HSE06 on r²SCAN geometries gives a Ga atom (bonded to 5 O; 3.63 Å from the defect) at an O vacancy (charge 0; the missing O was bonded to 2 Ga and 1 Zn; nearest metals Zn at 1.4 Å, Ga at 1.6 Å, Ga at 2.6 Å, Ga at 3.2 Å and Zn at 3.5 Å) in a-InGaZnO₄ obtained at a quenching rate of 3 K ps⁻¹ (remark: such values missed their lab check; a learned potential made the glass) a quadrupole coupling C_Q of ⁷¹Ga of -12.9 MHz.